Simulation summary

| Crystal | Symmetry | System | Method | Remark | Isotropic ⁹¹Zr HFCC [MHz] |
|---|---|---|---|---|---|
| HfZrO4 | #7 | Y_Zr-C_O pair, polar orthorhombic phase, Hf and Zr in alternate (001) planes, charge 0, spin 1/2, on the O site with 2 Hf and 1 Zr at a mean 2.11 Å, about C1 symmetry, nucleus: Zr with 7 O at 2.00 to 2.27 Å and 1 C at 2.73 Å, 2.73 Å from the atom with the most spin | PBEsol on HSE06 geometries | this charge is never the stable one; the isotropic part is numerically unsure by about 3 MHz; the isotropic part lacks core polarization | 3.54 |
| monoclinic ZrO2 | - | Y_Zr-Ta_Zr pair, charge +1, spin 1/2, about C1 symmetry, nucleus: Zr with 7 O at 2.03 to 2.34 Å, 2.17 Å from the atom with the most spin | PBEsol on HSE06 geometries | the isotropic part is numerically unsure by about 3 MHz; the isotropic part lacks core polarization | 6.95 |